Computed values

- Heusler ErPd2Sn: r2SCAN negative of the reaction energy for O2 uptake 10.41 eV per molecule, first-step gravimetric O2 capacity 4.3 %
- Cs2 Cu1 Sb1 (space group Cmcm), species: O2: r2SCAN negative of the reaction energy for O2 uptake 6.16 eV per molecule, first-step gravimetric O2 capacity 4.6 %
- K2 Na1 Sb1 (space group P63/mmc): r2SCAN+rVV10 negative of the reaction energy for O2 uptake 6.45 eV per molecule, first-step gravimetric O2 capacity 21.5 %
- Ho2 Ni1 Pt7 (space group Pm): r2SCAN (remark: the crystal is unstable) negative of the reaction energy for O2 uptake 16.96 eV per molecule
- P4 S6 (space group P21/m): r2SCAN+D4 (remark: the crystal is unstable) negative of the reaction energy for O2 uptake 6.21 eV per molecule
- CsTlSe2 (space group I4/mcm): r2SCAN+rVV10 (remark: the crystal is unstable) negative of the reaction energy for O2 uptake 3.12 eV per molecule
- In1 Mo4 O6 (space group P4/mbm), species: O2: r2SCAN negative of the reaction energy for O2 uptake 6.31 eV per molecule, first-step gravimetric O2 capacity 4.0 %
- Pt1 Ru1 Te4 (space group Pmn21): r2SCAN (remark: the crystal is unstable) negative of the reaction energy for O2 uptake 3.22 eV per molecule
- CsGaSe3 (space group P21/c): r2SCAN+rVV10 negative of the reaction energy for O2 uptake 4.40 eV per molecule, first-step gravimetric O2 capacity 5.5 %
- RbGaS3 (space group P21/c): r2SCAN+rVV10 (remark: the crystal is unstable) negative of the reaction energy for O2 uptake 4.74 eV per molecule
- LiSrAs (space group Pnma): r2SCAN+rVV10 negative of the reaction energy for O2 uptake 7.96 eV per molecule, first-step gravimetric O2 capacity 2.4 %
- HgGa4P4Se (space group R3m): r2SCAN (remark: the crystal is unstable) negative of the reaction energy for O2 uptake 6.45 eV per molecule
- I1 N1 Zn2 (space group Pnma): r2SCAN negative of the reaction energy for O2 uptake 6.14 eV per molecule, first-step gravimetric O2 capacity 8.8 %
- 2H-SnS2: r2SCAN+rVV10 negative of the reaction energy for O2 uptake 4.30 eV per molecule, first-step gravimetric O2 capacity 17.5 %
- As1 Ir1 Te1 (space group P213), species: O2, start: crystal: r2SCAN negative of the reaction energy for O2 uptake 2.90 eV per molecule, first-step gravimetric O2 capacity 6.1 %
- Mo1 Na1 O3 (space group Pnma), species: O2: r2SCAN negative of the reaction energy for O2 uptake 4.50 eV per molecule, first-step gravimetric O2 capacity 4.8 %
- Ag1 Cu2 Se4 Ta1 (space group P-42m): r2SCAN+rVV10 negative of the reaction energy for O2 uptake 6.44 eV per molecule, first-step gravimetric O2 capacity 1.8 %
- Tl3PS4 (space group R3m): r2SCAN (remark: the crystal is unstable) negative of the reaction energy for O2 uptake 4.88 eV per molecule
- enargite-type Cu3PS4, species: O2, start: crystal: PBE negative of the reaction energy for O2 uptake 4.58 eV per molecule, first-step gravimetric O2 capacity 11.4 %
- C4 N6 (space group Cmce): r2SCAN+rVV10 (remark: the crystal is unstable) negative of the reaction energy for O2 uptake 5.86 eV per molecule
- As1 Ba1 Na1 (space group P-62m): r2SCAN+rVV10 negative of the reaction energy for O2 uptake 7.03 eV per molecule, first-step gravimetric O2 capacity 1.7 %
- Pb1 Po1 S3 (space group Pnma): r2SCAN+rVV10 negative of the reaction energy for O2 uptake 4.14 eV per molecule, first-step gravimetric O2 capacity 12.5 %
- La1 O4 Pt2 (space group I41/a), species: O2: r2SCAN negative of the reaction energy for O2 uptake 1.47 eV per molecule, first-step gravimetric O2 capacity 4.5 %
- PbSnS3 (space group Pnma): r2SCAN negative of the reaction energy for O2 uptake 4.08 eV per molecule, first-step gravimetric O2 capacity 22.7 %